HISS gives the P-Mg pair (PC–MgSi) in 4H-silicon carbide (on the quasi-cubic site of C and the quasi-cubic site of Si, net spin 3 μB at charge +2 and 2 μB at charge +1) (remark: the spin is unsure; such values missed their lab check) a reorganisation energy λ for q = +2, starting at the q = +1 equilibrium geometry of 0.45 eV, a Huang-Rhys parameter for charge state +2, from the relaxed geometry of charge state +1 of 7.1, an effective phonon energy ħΩ in charge state +2, along the +2/+1 configuration coordinate of 57 meV, a reorganisation energy λ for q = +1, starting at the q = +2 equilibrium geometry of 0.49 eV, a Huang-Rhys parameter for charge state +1, from the relaxed geometry of charge state +2 of 7.3 and an effective phonon energy ħΩ in charge state +1, along the +2/+1 configuration coordinate of 60 meV.
RPBE//r2SCAN+rVV10 predicts that the reaction InCl3(py)2* + 3 H* (on O) → In vacancy holding 3 H + InCl3(py)2(g) (py = pyridine) at a top In atom (originally bonded to 5 O) on In₂O₃ (bixbyite), (111) surface, no adsorbates (1.78 nm² surface cell) (remark: not checked against measurements; a state may be metastable) has an E_des of the etch product of 0.39 eV.